Calculated properties

When Zr migration by the vacancy mechanism in ScAl (Pm-3m) (on Sc's site, paired with a vacancy of Sc) is calculated with PBEsol on r2SCAN geometries (remark: the same calculation in r2SCAN missed its lab check; the whole cell distorts, so it may depend on the cell's size), the extrinsic diffusion activation energy (fixed vacancy concentration) is 1.64 eV.